Computed values

In3NiSi2Y3 (space group P31m), neutral interstitial Y, simulation box of 27 atoms
functional: DFT-LDA
density of states within about 0.4 eV of the Fermi level: 0.544 states/eV per atom

TlPdF3 (space group Pm-3m)
functional: HSE
density of states within about 0.4 eV of the Fermi level: 0.225 states/eV per atom

Pt3Cu16Au2Zn3 (space group C2), far pair
functional: r²SCAN
density of states within about 0.4 eV of the Fermi level: 0.323 states/eV per atom
interaction energy of the pair (negative for attraction): -0.045 eV

Au6CuInSn8 (space group P-3m1), Al substituting for Sn (site 2 of 4), 1 in 24
functional: r²SCAN
remark: doubtful
density of states within about 0.4 eV of the Fermi level: 0.330 states/eV per atom

Ca5Ge3 (space group I4/mcm), As on the Ge site (9-fold site), substitution level 1/12
functional: TM
density of states within about 0.4 eV of the Fermi level: 0.376 states/eV per atom

C2IrTa4 (space group Cmcm), neutral Ta-on-Ir antisite, simulation box of 42 atoms
functional: HSE
density of states within about 0.4 eV of the Fermi level: 0.367 states/eV per atom

Ag2CaSn (space group Pmmn), Sr on the Ca site, substitution level 1/8
functional: HSE
remark: doubtful: it relaxed to a cell whose proportions differ from the given one's by over 8%
density of states within about 0.4 eV of the Fermi level: 0.210 states/eV per atom

PtPdF5 (space group C2/c), Ir substituting for Pt, 1 in 4
functional: HSE
remark: doubtful: the cells may be in different spin or electronic states, so their differences needn't come from the stated change
density of states within about 0.4 eV of the Fermi level: 0.095 states/eV per atom

CFe3Sn (space group Pm-3m), In on the Sn site, substitution level 1/8
functional: r²SCAN
remark: doubtful: the cells may be in different spin or electronic states, so their differences needn't come from the stated change
density of states within about 0.4 eV of the Fermi level: 0.668 states/eV per atom

HgIn4Te3 (space group P2/c)
functional: vdW-DF2
density of states within about 0.4 eV of the Fermi level: 0.380 states/eV per atom

P2Rh5SnY (space group P4/mmm), Si on the Sn site, substitution level 1/4
functional: r2SCAN+SOC
density of states within about 0.4 eV of the Fermi level: 0.396 states/eV per atom

Mo2ReTe8V (space group Pmm2)
functional: rVV10
density of states within about 0.4 eV of the Fermi level: 0.517 states/eV per atom
spin polarisation near the Fermi level: -5.11 %
largest spin moment on one atom: 0.531 μB

Nb3S (space group C2)
functional: r2SCAN+SOC
density of states within about 0.4 eV of the Fermi level: 0.581 states/eV per atom

Al7Cr (space group Fm-3m)
functional: rev-vdW-DF2
density of states within about 0.4 eV of the Fermi level: 0.522 states/eV per atom
spin polarisation near the Fermi level: -3.80 %
largest spin moment on one atom: 2.622 μB

PdPtSc2 (space group P4/mmm)
functional: r2SCAN-L
density of states within about 0.4 eV of the Fermi level: 0.665 states/eV per atom

BaPdBiSb (space group P21/m), neutral Ba vacancy, 32-atom cell
functional: HISS
density of states within about 0.4 eV of the Fermi level: 0.325 states/eV per atom

Ti3ZnC2 (space group P63/mmc), neutral Zn vacancy, 48-atom cell
functional: HISS
density of states within about 0.4 eV of the Fermi level: 0.295 states/eV per atom

GaPtV6 (space group Pm-3)
functional: r²SCAN
density of states within about 0.4 eV of the Fermi level: 1.122 states/eV per atom

IrSn2 (space group Fm-3m), Be on the Sn site, doped with 12.5% beryllium
functional: r2SCAN+SOC
density of states within about 0.4 eV of the Fermi level: 0.467 states/eV per atom

S2TaTe2W (space group P-6m2), Nb on the Ta site, doped with 25% niobium
functional: r2SCAN+D3(BJ)
remark: doubtful: the cells may differ in a second way, such as a distortion that only some of them made, so their differences needn't come from the stated change
density of states within about 0.4 eV of the Fermi level: 0.532 states/eV per atom

Al2CuNi (space group Fm-3m), Au on the Cu site, substitution level 1/8
functional: HSE
density of states within about 0.4 eV of the Fermi level: 0.180 states/eV per atom

Nb14WZn (space group P4/mmm), neutral Zn-on-Nb antisite (site 2 of 5), simulation box of 32 atoms
functional: GGA-PBEsol
density of states within about 0.4 eV of the Fermi level: 0.989 states/eV per atom

Ni4Ti3 (space group R-3), Rh on the Ni site (14-fold site), substitution level 1/16
functional: AM05
density of states within about 0.4 eV of the Fermi level: 0.850 states/eV per atom

CoFeSb2Ti2 (space group P-4m2), neutral Co-on-Fe antisite, simulation box of 24 atoms
functional: GGA-PBEsol
density of states within about 0.4 eV of the Fermi level: 0.948 states/eV per atom
spin polarisation near the Fermi level: -20.36 %
net spin moment of the cell: 2.407 μB
largest spin moment on one atom: 0.797 μB